First-principles data

Crystal	Space group	System	Method	Remark	Result
MnTe(11-20)	No. 194	6.2 Å slab	PBEsol	not the ground state	mean nearest-neighbour (NN) spacing 2.664 Å; height difference between the highest and lowest nuclei in the film 4.391 Å; shortest nearest-neighbor distance 2.654 Å
CuPt-ordered Ga2PAs(11-20)	-	4.0 Å slab	PBE	-	mean nearest-neighbour (NN) spacing 2.349 Å; height difference between the highest and lowest nuclei in the film 2.618 Å; shortest nearest-neighbor distance 2.310 Å
zinc-blende HfC(110)	No. 216	14.1 Å slab	PBEsol	-	mean nearest-neighbour (NN) spacing 2.127 Å; height difference between the highest and lowest nuclei in the film 12.24 Å; shortest nearest-neighbor distance 2.082 Å
VSe2	No. 164	sheet, 2L	PBE+D3(BJ)	-	mean nearest-neighbour (NN) spacing 2.473 Å; thickness excluding van der Waals radii 9.189 Å; mean interlayer spacing ⟨d⟩ 6.010 Å
MgCdSe2(11-20)	No. 166	5.9 Å slab	PBEsol	-	mean nearest-neighbour (NN) spacing 2.696 Å; height difference between the highest and lowest nuclei in the film 3.941 Å; shortest nearest-neighbor distance 2.586 Å
ZrTiSe4	No. 10	sheet, 3L	PBE+D3(BJ)	-	mean nearest-neighbour (NN) spacing 2.586 Å; thickness excluding van der Waals radii 15.17 Å; mean interlayer spacing ⟨d⟩ 5.975 Å
RbTlTe(010)	No. 62	7.7 Å slab	PBEsol	-	mean nearest-neighbour (NN) spacing 3.208 Å; height difference between the highest and lowest nuclei in the film 5.145 Å; shortest nearest-neighbor distance 2.984 Å
epsilon-GaTe	-	sheet, 3L	rev-vdW-DF2	-	mean nearest-neighbour (NN) spacing 2.571 Å; thickness excluding van der Waals radii 21.80 Å; mean interlayer spacing ⟨d⟩ 8.400 Å
vacancy-ordered double perovskite K2PtBr6(111)	-	18.3 Å slab	PBE	-	mean nearest-neighbour (NN) spacing 2.748 Å; height difference between the highest and lowest nuclei in the film 15.11 Å; shortest nearest-neighbor distance 2.501 Å
Sn4S2TeSe	-	sheet	PBE	-	mean nearest-neighbour (NN) spacing 2.691 Å; thickness excluding van der Waals radii 2.998 Å; unit cell dimension a 6.109 Å; mean interatomic distance between selenium and its 5 nearest neighbouring atoms 2.981 Å; mean interatomic distance between tellurium and its 5 nearest neighbouring atoms 3.042 Å
WC-type MoN	P-6m2	(11-20) surface, 7.1 Å film	r2SCAN	-	mean nearest-neighbour (NN) spacing 2.116 Å; height difference between the highest and lowest nuclei in the film 5.589 Å; shortest nearest-neighbor distance 2.069 Å
PdSb2(001)	No. 15	9.0 Å slab	PBEsol	-	mean nearest-neighbour (NN) spacing 2.615 Å; height difference between the highest and lowest nuclei in the film 7.391 Å; shortest nearest-neighbor distance 2.544 Å